Simulation summary

C6H11BrN2O (P-1, No. 2) | r2SCAN+rVV10 | mean Bader atomic volume of carbon: 9.5 Å3 | mean Bader atomic volume of hydrogen: 4.6 Å3 | mean Bader atomic volume of oxygen: 19.9 Å3 | mean Bader atomic volume of nitrogen: 14.9 Å3 | mean Bader atomic volume of bromine: 40.3 Å3
Al2ZnIr2NiTi3 (Amm2, No. 38) | r²SCAN | mean Bader atomic volume of titanium: 9.8 Å3 | mean Bader atomic volume of nickel: 21.1 Å3 | mean Bader atomic volume of iridium: 25.6 Å3 | mean Bader atomic volume of zinc: 13.9 Å3 | mean Bader atomic volume of aluminum: 7.7 Å3
Bi2Pd8Sc (C2/m, No. 12) | r²SCAN | mean Bader atomic volume of scandium: 10.0 Å3 | mean Bader atomic volume of palladium: 17.5 Å3 | mean Bader atomic volume of bismuth: 20.5 Å3
Ga2CuPt4Y (R-3m, No. 166) | r²SCAN | mean Bader atomic volume of yttrium: 14.9 Å3 | mean Bader atomic volume of platinum: 21.1 Å3 | mean Bader atomic volume of copper: 9.7 Å3 | mean Bader atomic volume of gallium: 11.8 Å3
Ca2PaP3 (C2/m) | r²SCAN | mean Bader atomic volume of calcium: 13.9 Å3 | mean Bader atomic volume of protactinium: 20.2 Å3 | mean Bader atomic volume of phosphorus: 32.4 Å3
Cu2SeBr3 (C2/m, No. 12) | r2SCAN+rVV10 | mean Bader atomic volume of copper: 14.0 Å3 | mean Bader atomic volume of selenium: 24.3 Å3 | mean Bader atomic volume of bromine: 34.2 Å3
Fe2NbTa (P4/mmm, No. 123) | r²SCAN | mean Bader atomic volume of tantalum: 14.8 Å3 | mean Bader atomic volume of niobium: 14.5 Å3 | mean Bader atomic volume of iron: 14.3 Å3
Ba3NCl3 (C2/m, No. 12) | r2SCAN+rVV10 | mean Bader atomic volume of barium: 29.9 Å3 | mean Bader atomic volume of nitrogen: 21.5 Å3 | mean Bader atomic volume of chlorine: 36.9 Å3
Mn2CuBa2F14 (C2/c, No. 15) | r2SCAN+U | mean Bader atomic volume of barium: 24.1 Å3 | mean Bader atomic volume of copper: 9.3 Å3 | mean Bader atomic volume of manganese: 6.2 Å3 | mean Bader atomic volume of fluorine: 14.0 Å3
Cd4TeSe3 (Pmm2) | r2SCAN+rVV10 | mean Bader atomic volume of cadmium: 22.8 Å3 | mean Bader atomic volume of tellurium: 42.9 Å3 | mean Bader atomic volume of selenium: 35.0 Å3
Gd2NF3 (Ibam, No. 72) | r²SCAN | mean Bader atomic volume of gadolinium: 15.9 Å3 | mean Bader atomic volume of nitrogen: 17.3 Å3 | mean Bader atomic volume of fluorine: 14.6 Å3
Cs2ZnTe2 (Ibam) | r2SCAN+rVV10 | mean Bader atomic volume of cesium: 42.0 Å3 | mean Bader atomic volume of zinc: 16.0 Å3 | mean Bader atomic volume of tellurium: 53.2 Å3
CuRh2Se4 (C2/m) | r²SCAN | mean Bader atomic volume of copper: 11.5 Å3 | mean Bader atomic volume of rhodium: 15.4 Å3 | mean Bader atomic volume of selenium: 22.1 Å3
HgKCsO2 (I4mm, No. 107) | r²SCAN | mean Bader atomic volume of cesium: 34.4 Å3 | mean Bader atomic volume of potassium: 22.3 Å3 | mean Bader atomic volume of mercury: 32.9 Å3 | mean Bader atomic volume of oxygen: 18.4 Å3
Bi4Pd4Ba3 (Pmmm, No. 47) | r2SCAN+rVV10 | mean Bader atomic volume of barium: 27.8 Å3 | mean Bader atomic volume of palladium: 26.1 Å3 | mean Bader atomic volume of bismuth: 32.4 Å3
Rh3Ti5 (P4/mmm, No. 123) | r²SCAN | mean Bader atomic volume of titanium: 11.5 Å3 | mean Bader atomic volume of rhodium: 20.7 Å3
In2CuSc (Cmcm, No. 63) | r²SCAN | mean Bader atomic volume of scandium: 13.2 Å3 | mean Bader atomic volume of copper: 17.7 Å3 | mean Bader atomic volume of indium: 24.0 Å3
Au2Ag3Pd2 (C2/m, No. 12) | r²SCAN | mean Bader atomic volume of palladium: 16.2 Å3 | mean Bader atomic volume of silver: 15.5 Å3 | mean Bader atomic volume of gold: 18.6 Å3
PaFeSi (Cmcm) | r²SCAN | mean Bader atomic volume of protactinium: 20.3 Å3 | mean Bader atomic volume of iron: 13.8 Å3 | mean Bader atomic volume of silicon: 17.5 Å3
Cu2Sr (P6/mmm, No. 191) | r²SCAN | mean Bader atomic volume of strontium: 19.8 Å3 | mean Bader atomic volume of copper: 23.1 Å3
Fe2LaC3 (Cmcm, No. 63) | r²SCAN | mean Bader atomic volume of lanthanum: 20.8 Å3 | mean Bader atomic volume of iron: 10.1 Å3 | mean Bader atomic volume of carbon: 11.8 Å3
WMnIr2 (I4/mmm) | r²SCAN | mean Bader atomic volume of tungsten: 13.2 Å3 | mean Bader atomic volume of manganese: 9.7 Å3 | mean Bader atomic volume of iridium: 17.1 Å3
PdCuAu (I4mm) | r²SCAN | mean Bader atomic volume of palladium: 15.5 Å3 | mean Bader atomic volume of copper: 10.8 Å3 | mean Bader atomic volume of gold: 17.5 Å3
InAu6La (Pmm2, No. 25) | r²SCAN | mean Bader atomic volume of lanthanum: 20.9 Å3 | mean Bader atomic volume of gold: 21.7 Å3 | mean Bader atomic volume of indium: 16.7 Å3